First-principles data

Within r2SCAN+rVV10, Mg3Se2S (Cc) (300 K) is found to have a κL,a of 13 W/mK, a κL along b of 11 W/mK and a c-axis lattice thermal conductivity of 13 W/mK.

Na2ReO3 (P63/mcm) (at 600 K) was studied in r2SCAN, where its lattice thermal conductivity κL equals 1.7 W/mK, its phonon thermal conductivity of the isotopically pure crystal equals 1.7 W/mK, its lattice thermal conductivity including grain-boundary scattering (100 nm grains) equals 1.4 W/mK, its lattice contribution to the thermal diffusivity equals 0.58 mm²/s, its volumetric heat capacity at constant volume equals 2.88 MJ/(m³ K) and its specific-heat-weighted anharmonic phonon linewidth in percent of frequency equals 7.3.

KMgAs (P4/nmm) (600 K) was studied in r2SCAN+rVV10, where its κL,a equals 2.9 W/mK, its κL along b equals 2.9 W/mK and its c-axis lattice thermal conductivity equals 1.1 W/mK.

Within r2SCAN, LiYSiO4 (P21/c) (at 300 K) is found to have a κL,a of 8.0 W/mK, a κL along b of 6.9 W/mK and a c-axis lattice thermal conductivity of 5.9 W/mK.

CuMg2V2O8 (P21/c) (at 300 K) was studied in r2SCAN, where its κL,a equals 7.4 W/mK, its κL along b equals 7.7 W/mK and its c-axis lattice thermal conductivity equals 6.2 W/mK.

Within r2SCAN, PrBi2O4I (P4/mmm) (300 K) is found to have a lattice thermal conductivity κL of 5.1 W/mK, a phonon thermal conductivity of the isotopically pure crystal of 5.1 W/mK, a lattice thermal conductivity including grain-boundary scattering (100 nm grains) of 3.9 W/mK, a lattice contribution to the thermal diffusivity of 2.8 mm²/s, a volumetric heat capacity at constant volume of 1.86 MJ/(m³ K) and a specific-heat-weighted anharmonic phonon linewidth in percent of frequency of 3.3.

Within r2SCAN+rVV10, Pd2SnO6 (C2/m) (600 K) is found to have a κL,a of 14 W/mK, a κL along b of 38 W/mK and a c-axis lattice thermal conductivity of 12 W/mK.

CoMn4O8 (C2/m) (at 300 K) was studied in r2SCAN+U, where its κL,a equals 13 W/mK, its κL along b equals 15 W/mK and its c-axis lattice thermal conductivity equals 6.0 W/mK.

ordered Mg0.8Zn0.2Se (R3m) (300 K) was studied in r2SCAN+rVV10, where its κL,a equals 15 W/mK, its κL along b equals 15 W/mK and its c-axis lattice thermal conductivity equals 11 W/mK.

Within r2SCAN+rVV10, BaMgSbF (P4/nmm) (300 K) is found to have a lattice thermal conductivity κL of 4.3 W/mK, a phonon thermal conductivity of the isotopically pure crystal of 4.4 W/mK, a lattice thermal conductivity including grain-boundary scattering (100 nm grains) of 3.0 W/mK, a lattice contribution to the thermal diffusivity of 2.8 mm²/s, a volumetric heat capacity at constant volume of 1.53 MJ/(m³ K) and a specific-heat-weighted anharmonic phonon linewidth in percent of frequency of 1.6.

Within r2SCAN+rVV10, Mn3PSe8 (R-3m) (600 K) is found to have a lattice thermal conductivity κL of 7.0 W/mK, a phonon thermal conductivity of the isotopically pure crystal of 7.1 W/mK, a lattice thermal conductivity including grain-boundary scattering (100 nm grains) of 4.8 W/mK, a lattice contribution to the thermal diffusivity of 3.7 mm²/s, a volumetric heat capacity at constant volume of 1.90 MJ/(m³ K) and a specific-heat-weighted anharmonic phonon linewidth in percent of frequency of 2.0.

Heusler Ru2CrGe (600 K) was studied in r2SCAN, where its lattice thermal conductivity κL equals 13 W/mK, its phonon thermal conductivity of the isotopically pure crystal equals 14 W/mK, its lattice thermal conductivity including grain-boundary scattering (100 nm grains) equals 11 W/mK, its lattice contribution to the thermal diffusivity equals 4.2 mm²/s, its volumetric heat capacity at constant volume equals 3.06 MJ/(m³ K) and its specific-heat-weighted anharmonic phonon linewidth in percent of frequency equals 0.67.

MgSiP2 (Pna21) (300 K) was studied in r2SCAN, where its lattice thermal conductivity κL equals 22 W/mK, its phonon thermal conductivity of the isotopically pure crystal equals 22 W/mK, its lattice thermal conductivity including grain-boundary scattering (100 nm grains) equals 8.9 W/mK, its lattice contribution to the thermal diffusivity equals 13 mm²/s, its volumetric heat capacity at constant volume equals 1.64 MJ/(m³ K) and its specific-heat-weighted anharmonic phonon linewidth in percent of frequency equals 0.62.

Within r2SCAN, AgPtIrO6 (P-31c) (600 K) (remark: metallic, and in good metals electrons carry most of the heat; the lattice part leaves out scattering by electrons, so may be too high) is found to have a κL,a of 6.0 W/mK, a κL along b of 6.0 W/mK and a c-axis lattice thermal conductivity of 1.8 W/mK.

BaMn(PO4)F2 (P21/c) (300 K) was studied in r2SCAN+U, where its κL,a equals 1.9 W/mK, its κL along b equals 0.90 W/mK and its c-axis lattice thermal conductivity equals 1.7 W/mK.

Within r2SCAN, Y2MnScS6 (P21/c) (600 K) is found to have a κL,a of 1.0 W/mK, a κL along b of 1.2 W/mK and a c-axis lattice thermal conductivity of 1.1 W/mK.

Within r2SCAN, Hg2SnSiP4 (I-4) (300 K) is found to have a lattice thermal conductivity κL of 2.1 W/mK, a phonon thermal conductivity of the isotopically pure crystal of 2.1 W/mK, a lattice thermal conductivity including grain-boundary scattering (100 nm grains) of 1.1 W/mK, a lattice contribution to the thermal diffusivity of 1.3 mm²/s, a volumetric heat capacity at constant volume of 1.58 MJ/(m³ K) and a specific-heat-weighted anharmonic phonon linewidth in percent of frequency of 1.4.

Within r2SCAN, InVO4-III (600 K) is found to have a κL,a of 6.9 W/mK, a κL along b of 4.3 W/mK and a c-axis lattice thermal conductivity of 5.3 W/mK.

Rb2YBiSe4 (P2/m) (300 K) was studied in r2SCAN+rVV10, where its κL,a equals 2.0 W/mK, its κL along b equals 2.4 W/mK and its c-axis lattice thermal conductivity equals 1.5 W/mK.

KTbGeS4 (P21) (300 K) was studied in r2SCAN+rVV10, where its κL,a equals 1.6 W/mK, its κL along b equals 1.3 W/mK and its c-axis lattice thermal conductivity equals 0.68 W/mK.

Within r2SCAN+U, MgCr2O4 (Cmcm) (at 300 K) is found to have a lattice thermal conductivity κL of 12 W/mK, a phonon thermal conductivity of the isotopically pure crystal of 12 W/mK, a lattice thermal conductivity including grain-boundary scattering (100 nm grains) of 7.7 W/mK, a lattice contribution to the thermal diffusivity of 3.7 mm²/s, a volumetric heat capacity at constant volume of 3.21 MJ/(m³ K) and a specific-heat-weighted anharmonic phonon linewidth in percent of frequency of 2.3.

Within r2SCAN, CaYRh2Zn (Imm2) (at 600 K) (remark: metallic, and in good metals electrons carry most of the heat; the lattice part leaves out scattering by electrons, so may be too high) is found to have a lattice thermal conductivity κL of 1.6 W/mK, a phonon thermal conductivity of the isotopically pure crystal of 1.6 W/mK, a lattice thermal conductivity including grain-boundary scattering (100 nm grains) of 1.4 W/mK, a lattice contribution to the thermal diffusivity of 0.79 mm²/s, a volumetric heat capacity at constant volume of 2.07 MJ/(m³ K) and a specific-heat-weighted anharmonic phonon linewidth in percent of frequency of 3.5.

Within r2SCAN, CsPr(SO4)2 (Pnna) (300 K) is found to have a lattice thermal conductivity κL of 0.90 W/mK, a phonon thermal conductivity of the isotopically pure crystal of 0.90 W/mK, a lattice thermal conductivity including grain-boundary scattering (100 nm grains) of 0.82 W/mK, a lattice contribution to the thermal diffusivity of 0.51 mm²/s, a volumetric heat capacity at constant volume of 1.78 MJ/(m³ K) and a specific-heat-weighted anharmonic phonon linewidth in percent of frequency of 3.6.

Gd3NbO7 (Pnma) (300 K) was studied in r2SCAN, where its lattice thermal conductivity κL equals 2.2 W/mK, its phonon thermal conductivity of the isotopically pure crystal equals 2.2 W/mK, its lattice thermal conductivity including grain-boundary scattering (100 nm grains) equals 1.8 W/mK, its lattice contribution to the thermal diffusivity equals 0.90 mm²/s, its volumetric heat capacity at constant volume equals 2.44 MJ/(m³ K) and its specific-heat-weighted anharmonic phonon linewidth in percent of frequency equals 4.0.